Computed values

We ran DFT (PBEsol) on the Cd5 Se1 Te4 (010) surface (R3m) (film 4.6 angstroms in thickness) (remark: doubtful: it includes the strain energy of another functional's geometry) and found that its surface energy is 0.23 J m-2.
When C1 N1 Nb2 (P4/mmm) is calculated with revPBE, the electronic density of states near the Fermi level (within about 0.4 eV) is 0.459 states/eV per atom.